Calculated properties

YLiCs<sub>2</sub>At<sub>6</sub> in #225 by r2SCAN+rVV10 -> electron effective mass m* 1.40 m0
In<sub>5</sub>KBr<sub>6</sub> in #12 by r2SCAN+rVV10 -> VBM-referenced center of mass of the occupied Br 4p partial DOS -2.98 eV
ScRuSb in P-62m by r2SCAN -> Fermi-level DOS including spin-orbit effects 0.36 per eV per atom
NaN<sub>3</sub> in #12 by r2SCAN -> N 2p PDOS per atom integrated over occupied states 3.3, VBM-referenced center of mass of the occupied N 2p partial DOS -4.21 eV
ordered LiBr<sub>0.5</sub>Cl<sub>0.5</sub> in #115 by r2SCAN -> energy above the convex hull 10 meV atom⁻¹, E<sub>coh</sub> 3.34 eV per atom, crystal density 2.37 g/cm3
C10H10BiN11 in Cmc21 by r2SCAN+rVV10 shifted to the HSE06 gap -> direct absorption edge (α = 1 μm⁻¹) 4.02 eV, theoretical absorption edge offset above E<sub>g</sub> 0.09 eV, direct absorption edge (α = 10 μm⁻¹) 4.56 eV, linear absorption coefficient (direct transitions, 589 nm) 0.00 per μm, maximum theoretical PV efficiency for a 0.5-micrometer-thick absorber (direct absorption only) 0.0 %
Y8RuPd2 in C2/m by r2SCAN -> V/N 26 Å³/atom
Pt<sub>6</sub>FeZr in #123 by r2SCAN -> V/N 15 Å³/atom